Calculated properties

- GeO₃Si (P2/c, #13), on the lattice of SnSiO3: DFT (PBEsol) (remark: without LO-TO splitting) ω_max(Γ) 1148 cm^-1
- BaCdFP (P4/nmm, #129): SevenNet-0 (machine-learned potential) (remark: without LO-TO splitting) ω_max(Γ) 281 cm^-1